Compound, Symmetry, Case, Functional, Remark, Result
LiHAlPO5, P-1, "Pb substituting for Al (site 1 of 2), 1 in 4", optB86b-vdW, doubtful: it includes the strain energy of another functional's geometry, ΔE_sub 7.6 eV
magnesium tantalum oxide MgTa2O6, C2/m, -, DFT-PBEsol, doubtful, mh* (harmonic average over directions) 2.939 m_0